First-principles data

Pt5FeV2 (P-4m2, no. 115) was studied in MACE-MPA-0 (machine-learned potential), where its G_Hill equals 109.0 GPa, its E_VRH equals 282.6 GPa, its elastic stiffness c11 equals 334.5 GPa, its elastic stiffness c12 equals 196.9 GPa, its elastic stiffness c13 equals 172.9 GPa and its elastic stiffness c33 equals 335.3 GPa.
Within PBEsol, RhMoW2 (R-3m, no. 166) (remark: without LO-TO splitting) is found to have a top zone-centre optical mode of 227 1/cm.
Within BEEF-vdW, Al8Cu3NiRu4 (Amm2, no. 38) is found to have a mean density of states in a window of roughly ±0.4 eV centred on EF of 0.345 states/eV per atom.
CrCo2Ni9 (P4/mmm) was studied in LDA, where its bulk modulus equals 256 GPa.
YMn2Sn2 (I4/mmm) was studied in r²SCAN (remark: not the ground state), where its V/N equals 22.5 Å3/atom.
An ultrathin sheet of indium monoselenide (InSe) (uniaxial Δa/a0 = +1.6%, with a the shortest lattice vector) was studied in vdW-DF-C09, where its calculated minimum direct band gap equals 1.493 eV.
V5Se2 (I4/mmm) was studied in vdW-DF3-opt1, where its V/N equals 15.2 Å3/atom.
Zn3Hg4Te7 (R3m, no. 160) (43% unlike-species pairs, R3m ordering) was studied in PET-OMAD-S (machine-learned potential), where its relative energy taking the R3m atomic ordering with 29% unlike-species pairs as zero equals -0.046 meV per atom.
Sn4CoFe (I422, no. 97) was studied in optB86b-vdW, where its net magnetization equals 0.13 μB per atom.
Experimentally, PbMoO4 (I41/a) has a Young's modulus of 66 GPa. Experimentally, PbMoO4 (wulfenite, I41/a) has a shear modulus of 25 GPa (single crystal, 298 K, isotropic average). lead molybdate (PbMoO4) (I4_1/amd, no. 141) was studied in r²SCAN, where its orientationally averaged effective hole mass (harmonic average) equals 0.615 m0, its G_Hill equals 17.54 GPa, its E_VRH equals 48.57 GPa, its elastic stiffness c11 equals 115.3 GPa and its elastic stiffness c12 equals 31.95 GPa.
Sn2Cd3Se2Te3 (Imm2) was studied in PET-OMAD-S (machine-learned potential) (remark: without LO-TO splitting), where its top zone-centre optical mode equals 140 1/cm.
Within HSE06, Mn3MgSeTe3 (Amm2, no. 38) (remark: not the ground state) is found to have a calculated band gap of 1.79 eV.
Within HSE06, MnGe2 (I4/mcm, no. 140) is found to have a calculated band gap of 0.00 eV.
Within MS1, MnAl (Pm-3m) (remark: doubtful) is found to have a V/N of 13.7 Å3/atom.
Measurements on HgSe (F-43m) find a band gap of 0.0 eV (zero-gap material). Within HSE06, cinnabar-type HgSe (P3221) is found to have a calculated band gap of 1.46 eV.
C8H26Al2N4 (P-1, no. 2) (under an applied pressure of 4.5 GPa) was studied in MACE-MPA-0+D3(BJ) (machine-learned potential), where its V/N equals 7.5 Å3/atom.
SnAlSc6 (P4/mmm, no. 123) (+3% shear deformation between [001] and [100]) was studied in LDA, where its calculated band gap equals 0.00 eV.
Measurements on unstrained PdTe (kotulskite, nickeline type, P63/mmc) find a density of 9.18 g/cm³. palladium monotelluride (PdTe) (Fm-3m, no. 225) ((001) plane strained biaxially by +0.5%) was studied in r²SCAN, where its mass density equals 8.924 g/cm3, its average nearest-neighbor distance ⟨dNN⟩ equals 2.779 angstrom, its minimum first-shell distance around Pd equals 2.779 angstrom, its longest Pd bond length in the first coordination shell equals 2.799 angstrom and its out-of-plane strain ε⊥ for the (001) orientation equals -0.240 %.
Within PBEsol, V5Cr3 (P4/mmm) (+2% uniaxial strain along [110], other dimensions held) is found to have a reflectance at 589 nm of 60.59 %, a 589 nm refractive index of 4.077, an optical extinction coefficient at a wavelength of 589 nm of 3.950, a 193 nm refractive index of 0.719 and an optical extinction coefficient at a wavelength of 193 nm of 2.135.
AgCsO2 (Cmcm, no. 63) was studied in r²SCAN, where its V/N equals 24.2 Å3/atom.
InCuIrTi (F-43m, no. 216) ((111) plane strained biaxially by +0.8%) was studied in r²SCAN, where its lattice parameter along the a axis equals 6.307 angstrom, its mass density equals 11.08 g/cm3, its average nearest-neighbor distance ⟨dNN⟩ equals 2.691 angstrom, its minimum first-shell distance around Cu equals 2.698 angstrom, its longest Cu bond length in the first coordination shell equals 2.742 angstrom and its out-of-plane strain ε⊥ for the (111) orientation equals -0.735 %.
Ir2Co5 (R-3m) (+1.5% biaxial strain in the (0001) plane) was studied in r²SCAN, where its net magnetization equals 1.53 μB per atom.
ScHOSe (Cmc2_1, no. 36) was studied in AK13 (remark: doubtful), where its orientationally averaged effective hole mass (harmonic average) equals 0.952 m0.
Within HISS, Sn3Hg6In2Sr4Ge5 (Fmm2, no. 42) is found to have a mean density of states in a window of roughly ±0.4 eV centred on EF of 0.205 states/eV per atom.